Simulation summary

c-silicon, substitutional Co by r2SCAN (remark: this charge state isn't settled) -> nearest-neighbor Co-Si distance (charge state -1) 2.18 angstrom, Δr(Co) from the lattice site, q = -1 0.26 angstrom
FeSi-type RuSi [P213], interstitial Co by DD-RSH-CAM (remark: this charge state isn't settled) -> nearest-neighbor Co-Si distance (charge state +1) 2.08 angstrom, nearest-neighbor Co-Si distance (charge state 0) 2.08 angstrom, nearest-neighbor Co-Si distance (charge state -2) 2.09 angstrom
GeSi3 [P-4m2], Co on Ge's site, an ordered alloy by HSE06 -> nearest-neighbor Co-Si distance (charge state 0) 2.31 angstrom, Δr(Co) from the lattice site, q = 0 0.04 angstrom, nearest-neighbor Co-Si distance (charge state -1) 2.31 angstrom, Δr(Co) from the lattice site, q = -1 0.02 angstrom